First-principles data

r²SCAN predicts that a freestanding 0.93 nm thick membrane with (100) surface orientation, made of Mo3Al intermetallic [#223] (7 atomic layers, both faces Al/Mo-terminated, 300 K, current along the more conductive in-plane <100> axis) (remark: not checked against measurements) has a ballistic conductance per width of 7.70 G₀/nm, a ballistic conductance per cross-sectional area of 0.643 ×10¹⁵ S/m², a ratio to the bulk's ballistic conductance per area of 1.12 and a ratio to the bulk's conductivity (at the same constant relaxation time) of 0.964.

RPBE on rescaled r2SCAN geometries gives a freestanding 1.09 nm thick membrane with (110) surface orientation, made of iridium (Ir) [#225] (8 atomic layers, with 9.5 H atoms/nm² adsorbed in an ordered layer on the top face, 300 K, current along [001]) (remark: not checked against measurements) a ballistic conductance per width (Fermi level shifted by -0.2 eV) of 13.3 G₀/nm, a ballistic conductance per width (Fermi level shifted by -0.1 eV) of 15.5 G₀/nm, a ballistic conductance per width (Fermi level shifted by +0.1 eV) of 13.3 G₀/nm and a ballistic conductance per width (Fermi level shifted by +0.2 eV) of 15.4 G₀/nm.

RPBE on rescaled r2SCAN geometries gives a freestanding 0.63 nm thick membrane with (110) surface orientation, made of ruthenium aluminide (RuAl) [#221] (3 atomic layers, with 7.9 O atoms/nm² adsorbed in an ordered layer on the top face, 300 K, current along [1-10]) (remark: not checked against measurements; functionals differ widely on its moments) a ballistic conductance per width (Fermi level shifted by -0.2 eV) of 6.68 G₀/nm, a ballistic conductance per width (Fermi level shifted by -0.1 eV) of 6.95 G₀/nm, a ballistic conductance per width (Fermi level shifted by +0.1 eV) of 5.96 G₀/nm and a ballistic conductance per width (Fermi level shifted by +0.2 eV) of 5.00 G₀/nm.

PBEsol on rescaled r2SCAN geometries gives a freestanding 3.08 nm thick membrane with (100) surface orientation, made of silver (Ag) [#225] (15 atomic layers, 300 K, current along [001]) (remark: not checked against measurements) a ballistic conductance per width (Fermi level shifted by -0.2 eV) of 32.4 G₀/nm, a ballistic conductance per width (Fermi level shifted by -0.1 eV) of 32.8 G₀/nm, a ballistic conductance per width (Fermi level shifted by +0.1 eV) of 33.6 G₀/nm and a ballistic conductance per width (Fermi level shifted by +0.2 eV) of 33.9 G₀/nm.